First-principles data

formula	symmetry	theory	density of states at the Fermi energy including spin-orbit interaction [per eV per atom]
tetragonal Cu₈Sn intermetallic	I4/mmm	r²SCAN	0.29